With PBEsol+SOC, we obtain for Cr<sub>2</sub>RhPt in Cmmm (same cell size and shape as V<sub>2</sub>RhPt) a calculated band gap of 0.00 eV.
Calculations on Ga2STe2 in C2/m with HSE06+D3(BJ) yield a calculated band gap of 1.60 eV.
Calculations on Co<sub>4</sub>Cu<sub>3</sub>Al in Cm with PBEsol+DMFT yield a calculated band gap of 0.00 eV.
Calculations on Pd2AgSn in P4/mmm with TM yield a calculated band gap of 0.00 eV.